Simulation summary

When the reaction RhH(CO)3* → RhH(CO)2* + CO* on Rh(111) is calculated with rev-vdW-DF2 (remark: this method missed its lab check), the activation energy (E_a) relative to the adsorbed reactant state is 0.24 eV.
When Al(CH3)2Cl/θ-CuAl2(001) (Al termination, CH3 precoverage 6.8 nm⁻²) (A = 1.46 nm²) is calculated with RPBE//rev-vdW-DF2 (remark: the same calculation in rev-vdW-DF2 missed its lab check on clean surfaces; the surface itself rearranges; it binds differently on the clean surface), the change in adsorbate binding energy from the clean surface (positive = weakened, negative = strengthened) is 0.73 eV.
When an In atom (bonded to 6 O; 2.53 Å from the defect) at interstitial H (charge +1; as a hydroxyl; nearest metals In at 2.5 Å, In at 2.6 Å, In at 2.7 Å, Zn at 2.9 Å and Ga at 3.2 Å) in low-density non-crystalline InGaZnO4 (mass density 4.75 g/cm³) is calculated with r²SCAN (remark: not checked against measurements; a learned potential made the glass; without the cell's charged background, about 0.2 eV higher per unit of positive charge; with the core hole its sign may differ), the initial-state indium 1s core-electron binding energy minus its mean value in the film without defects is 0.29 eV and the initial-state contribution to the In 1s binding energy shift, referenced to the same atom with no defect present is 0.46 eV.
When the formation of the Si(NH2)3⁺/NH2⁻ ion pair in electron collisions with free Si(NH2)4 molecules is calculated with CCSD(T)//ωB97X-D3(BJ) (remark: not checked against measurements), the E_th (thermochemical, 0 K) is 9.51 eV.
When the gas-phase reaction SnCl2(thf) → SnCl2 + THF (thf: tetrahydrofuran) is calculated with ωB97M(2)//PBE0-D3(BJ) (remark: not checked against measurements), the bond dissociation enthalpy at 298 K is 86.0 kJ mol⁻¹.
When CH3CH/RhSi(011) (MnP-type, Si-terminated, axes b < a < c) is calculated with RPBE//rev-vdW-DF2 (remark: the same calculation in rev-vdW-DF2 missed its lab check), the E_form using CH4 gas and H2 gas as references is 2.11 eV.
We ran optB88-vdW//r²SCAN+rVV10 on (tert-butyl)phosphine adsorbed on H/Si(100)-(2×1) at one H per dimer atom (supercell area of 1.18 nm²) (remark: not checked against measurements) and found that its non-dissociative adsorption energy (negative if bound) is -0.45 eV.
When the Sr-Pt-Al compound SrPt3Al2 (space group P6/mmm) (monocrystalline with (0001) top facet, current flow in the plane of that facet and normal to [11-20], zero surface specularity) is calculated with PBEsol + a Boltzmann size-effect model (remark: not checked against measurements; its bulk resistivity comes from a calculation that missed its lab check; the lattice has imaginary phonons at 295 K in one or more functionals), the thin-film resistivity at 295 K and 5 nm thickness is 50.5 μΩ-cm, the thin-film resistivity at 295 K and 10 nm thickness is 40.0 μΩ-cm and the thin-film resistivity at 295 K and 20 nm thickness is 33.7 μΩ-cm.
When an aluminum-on-carbon substitution (AlC) in 3C-silicon carbide (space group F-43m) is calculated with r²SCAN with HSE06 band edges (remark: an unsure finite-size correction; a charge may not be stable; this method missed its lab check), the E(3+/2+) - E_VBM is 0.80 eV and the E_CBM - E(3+/2+) is 1.43 eV.
We ran scalar-relativistic r²SCAN on a neutral Kr atom interacting with a neutral Lu atom in vacuum (lowest electronic state found, unrestricted calculation) and found that its N↑ − N↓ at 0.8 Å separation is 1, its N↑ − N↓ at 0.9 Å separation is 1, its N↑ − N↓ at 1 Å separation is 1, its N↑ − N↓ at 1.1 Å separation is 1, its N↑ − N↓ at 1.2 Å separation is 3 and its N↑ − N↓ at 1.3 Å separation is 1.
When the tetragonal P42/nmc phase of ZrO2 with 12.5% Ce on cation sites, the dopants filling neighbouring cation planes one after another, planes normal to the polar phase's c axis (variable-cell relaxation to zero stress, Zr28Ce4O64 supercell) is calculated with HSE06 on r²SCAN+rVV10 geometries (remark: the same calculation in r2SCAN+rVV10 missed its lab check), the relative energy with respect to the ferroelectric Pca2_1 phase is 9.2 meV per formula unit.
We ran ωB97X-D3(BJ) on gaseous Ti(OtBu)2⁺ (doublet, cation of: bis(tert-butoxo)titanium) and found that its Hirshfeld charge q(Ti) is 0.97 e, its Hirshfeld charge on each tert-butoxo ligand is 0.02 e, its Hirshfeld spin on Ti is 1.01 and its Hirshfeld spin population on each tert-butoxo ligand is 0.00.